DFT results

[DFT (r2SCAN)] CaCr2O6 (C2/m) (remark: doubtful): effective mass of electrons = 2.65 m₀
[SCAN+rVV10] WMn2Si (P4/mmm), Al substituting for Si, 1 in 8: theoretical electronic gap between occupied and empty levels = 0.000 eV
[PET-MAD-S 1.6 (machine-learned potential)] tetragonal NbSn2 (No. 139), (1 0 0) slab, 9.1 Å thick film: surface energy per unit area = 1.45 J/m2
[DFT-PBEsol] tetragonal Ti2FeIr (No. 123), neutral V_Ti, 32-site supercell: near-Fermi-level density of states (DOS, window half-width ≈ 0.4 eV) = 0.686 states/eV per atom, spin polarization near E_F = 29.74 %, net magnetic moment of the simulation cell (spin only) = 3.02 μB, highest spin moment of any atom = 0.720 μB
[r2SCAN+D3(BJ)] trigonal Zr2Pt3Se10 (No. 164), Cl_Se (site 4 of 5), 1/30 substitution: a = 3.728 Å, c = 28.52 Å, doped-site bond distance d_avg, averaged over the 3 nearest neighbours = 2.709 Å, relative change in volume per atom = 0.113 %
[DFT (r2SCAN)] RuNi2Cu2Al5, (110) film, thickness ≈ 8 Å, indices referred to the ordered cell: workfunction = 4.80 eV
[DFT-PBEsol] hexagonal HfTaNi6 (No. 187): near-Fermi-level density of states (DOS, window half-width ≈ 0.4 eV) = 0.460 states/eV per atom
[PET-OMat-S (machine-learned potential)] orthorhombic NiCu6Ru2 (No. 71): V/N = 12.3 Å³ per atom
[DFT-PBEsol] orthorhombic NbRu4CuAl4 (No. 38), neutral Al_Ru (next to 4 Al, 4 Nb and 6 Ru), 40-site supercell: near-Fermi-level density of states (DOS, window half-width ≈ 0.4 eV) = 0.372 states/eV per atom
[mTASK] monoclinic indium(III) sulfide (No. 8), sheet, 1L: theoretical energy band gap = 2.58 eV [observed: bulk In2S3 (β, I41/amd): band gap 2.1 eV (indirect)]
[DFT (r2SCAN)] orthorhombic RaSrCdSb2 (No. 36), (0 1 0) slab, 9.4 Å thick film: surface energy per unit area = 0.54 J/m2
[DFT (r2SCAN)] Cs2ZnSnTe4 (I-42m), Ge substituting for Sn, 1 in 4: a = 9.212 Å, c = 7.326 Å, doped-site bond distance d_avg, averaged over the 4 nearest neighbours = 2.621 Å, relative change in volume per atom = -0.834 %
[DFT (r2SCAN)] monoclinic Ir3Zn7 (No. 12): V/N = 13.6 Å³ per atom
[DFT (r2SCAN)] tetragonal Zr5TaGe4 (No. 83): a = 7.083 Å, c = 3.773 Å, theoretical density = 8.136 g/cc, average nearest-neighbor distance = 2.688 Å, average distance from Zr to its 4 nearest neighbors = 2.789 Å
[PET-MAD-S 1.6 (machine-learned potential)] Ti2Te (I4/mmm), (100) surface, 8.7 Å film: surface energy per unit area = 1.50 J/m2
[optPBE-vdW] monoclinic Ti15Te11Br (No. 8): near-Fermi-level density of states (DOS, window half-width ≈ 0.4 eV) = 0.885 states/eV per atom
[PET-MAD-S 1.6 (machine-learned potential)] Zr5Ru (P4/mmm), Ti substituting for Zr (site 3 of 3), 1 in 20: ΔE_sub = 0.18 eV
[HISS] hexagonal Au2CuSn3 (No. 182): near-Fermi-level density of states (DOS, window half-width ≈ 0.4 eV) = 0.293 states/eV per atom
[hybrid DFT (HSE06)] monoclinic Sn12Ge29As (No. 8): near-Fermi-level density of states (DOS, window half-width ≈ 0.4 eV) = 0.103 states/eV per atom
[HSE03] HfZr3S8 (P2/m), sheet, 2 layers: theoretical direct gap E_g,dir = 1.783 eV, hole conductivity effective mass (directional harmonic mean) = 0.276 m₀
[SCAN+rVV10] tetragonal CdSn4Se5 (No. 139), (0 0 1) slab, 14.7 Å thick film (remark: doubtful: it includes the strain energy of another functional's geometry): surface energy per unit area = 0.39 J/m2
[EV93] monoclinic Li2NiO3 (No. 12), (0 1 0) slab, 8.4 Å thick film (remark: doubtful: the run may have ended in a false, metastable or unconverged electronic or spin state): workfunction = 4.90 eV
[hybrid DFT (HSE06)] BaYCuNiO5 (P4mm), neutral Y vacancy, 36-atom cell, from the pure elements (remark: doubtful: it includes the strain energy of another functional's geometry): energy of formation = 11.19 eV
[hybrid DFT (HSE06)] tetragonal Mg2CuGaS4 (No. 121), As_S, 1/16 substitution (remark: doubtful: the cell isn't fully relaxed): ΔE_sub = 2.71 eV
[DFT (LDA)] monoclinic In5Cl3I2 (No. 12), (0 1 0) slab, 9.5 Å thick film: theoretical energy band gap = 2.16 eV
[HISS+SOC] tetragonal PtCuGa4 (No. 123), (1 0 1) slab, 10.1 Å thick film (remark: doubtful: it includes the strain energy of another functional's geometry): surface energy per unit area = 1.06 J/m2
[hybrid DFT (HSE06)] Ca2CoTeO6 (P21/c), Sr substituting for Ca, 1 in 8: theoretical largest spacing between adjacent energy levels near the Fermi level = 3.287 eV, theoretical electronic gap between occupied and empty levels = 3.287 eV, net magnetic moment of the simulation cell (spin only) = 12 μB, highest spin moment of any atom = 2.696 μB
[PET-OMAD-S (machine-learned potential)] orthorhombic Pd2Au2Zn (No. 69): C44 = 68.24 GPa, VRH Poisson's ratio = 0.379, polycrystalline longitudinal sound velocity = 3.910 km/s, polycrystalline transverse sound velocity = 1.728 km/s, Debye temperature Θ_D from the average sound velocity = 234.7 K
[BEEF-vdW] orthorhombic HfCoSi3 (No. 65), (1 0 0) slab, 7.6 Å thick film: theoretical energy band gap = 0.00 eV
[rMS-RPBEl] tetragonal AuCuIn (No. 107), Ni_Cu, 1/9 substitution (remark: doubtful: it includes the strain energy of another functional's geometry): ΔE_sub = 0.05 eV
[HISS] cubic EuHg (No. 221), (1 1 0) slab, 13.4 Å thick film (remark: doubtful: it includes the strain energy of another functional's geometry): surface energy per unit area = 0.57 J/m2
[BEEF-vdW] Sb3Se4, neutral V_Sb (site 1 of 2) in a sheet, 28-site supercell (remark: doubtful): workfunction = 5.42 eV